A vacant Hf site (Va_{Hf}) in ordered Hf₀.₅Zr₀.₅O₂ (Pc) (polar orthorhombic phase, Hf and Zr in alternate (001) planes, charge -3, spin 1/2, about C1 symmetry, nucleus: Zr with 7 O at 2.03 to 2.31 Å, 4.14 Å from the atom with the most spin) was studied in DD-PBE0 on HSE06 geometries (remark: this charge is never the stable one; the isotropic part is numerically unsure by about 3 MHz; the isotropic part lacks core polarization), where its ⁹¹Zr isotropic hyperfine coupling constant equals -16.1 MHz.

C on O's site next to a vacancy of O in monoclinic ZrO2 (P21/c) (charge -1, spin 1/2, on the O site with 4 Zr at a mean 2.21 Å and the O site with 3 Zr at a mean 2.09 Å, about C1 symmetry, nucleus: Zr with 7 O at 2.06 to 2.28 Å, 3.39 Å from the atom with the most spin) was studied in r2SCAN on HSE06 geometries (remark: hardly checked against measurements for such a metal; much of the isotropic part may be the PAW potential's error; the isotropic part is numerically unsure by about 3 MHz; the orbital term is left out, and may be large; the isotropic part lacks core polarization; in a test radical the isotropic part was over 25% off the all-electron value), where its ⁹¹Zr isotropic hyperfine coupling constant equals -8.74 MHz.